Computed values

Task: estimate the DFT-PBEsol result for ordered Ge0.4375Si0.5625 [R3m] (remark: without LO-TO splitting).
Answer: ω_max(Γ) 487 cm⁻¹

As measured, ZnSnO3 (R3c) has a band gap of 3.4 eV.
Task: estimate the PBE0-1/3 result for LiNbO3-type ZnSnO3 [R3c].
Answer: theoretical bandgap 4.68 eV

Task: estimate the PBEsol+U result for CrInLi2O4 [C2/m].
Answer: max. atomic spin moment ms 2.888 Bohr magnetons

Task: estimate the DFT-PBEsol result for Co4Pt [Immm].
Answer: polycrystalline longitudinal sound velocity 5.638 km s⁻¹, shear sound speed (polycrystalline) 3.018 km s⁻¹ and θD from the mean sound velocity 444.7 K

Task: estimate the DFT-PBEsol result for NaYIn2Cl6 [R3].
Answer: θD from the mean sound velocity 146.7 K

Q: What does r2SCAN+rVV10 give for Pb3Sn2S2Se3 [R3m]?
A: The formation energy is -0.60 eV/atom.

Q: What does rVV10 give for TaSnPtS6 [Cm]?
A: The atomic volume is 21.7 A^3/atom.

Q: What does DFT (r2SCAN) give for Cd2OTe [I-42d] (-1.5% biaxial strain in the (001) plane)?
A: The frequency of the lowest Γ-point optical mode (negative values denote imaginary frequencies) is 40.38 cm⁻¹.